Simulation summary

* rhombohedral SrThAs2 in R-3m, No. 166: DFT-HSE06 volume 29.4 Å^3/atom
* trigonal Zr10Sb6I in P-31m, No. 162: r²SCAN+rVV10 net spin moment 0.00 Bohr magnetons per atom